Computed values

At the DD-r2SCAN level, B(C)–Be(Si) in 4H-SiC (in its lowest form at each charge) (remark: not checked against measurements) shows a relaxation volume at charge -2, Fermi level at the top of the valence band of 4.4 Å³, a relaxation volume in charge state -2 with the Fermi level at the conduction band minimum of 3.4 Å³, a strain derivative of the defect formation energy, dE_f/dε, for biaxial tension in the (001) plane, q = -2, EF at the VBM of -33 meV/%, a minimum ∂E_form/∂ε over orientations, uniaxial tension along [100] with lateral relaxation, charge state -2, Fermi level at Ev of -42 meV/% and a maximum strain derivative of the defect formation energy over orientations, uniaxial tension along [100], charge state -2, Fermi level at the VBM of 1 meV/%.

According to DD-r2SCAN, Si on Ga's site next to Zn on Ga's site in β-Ga2O3 (space group C2/m) (in its lowest form at each charge) (remark: not checked against measurements) has a relaxation volume ΔV_rel of the 0 charge state of -2.2 Å³, a formation energy sensitivity to equibiaxial tensile strain in the (001) plane for the defect with charge 0, ∂E_form/∂ε of 23 meV/% and a formation energy change per unit tensile strain under [100] uniaxial stress, defect charge 0 of 1 meV/%.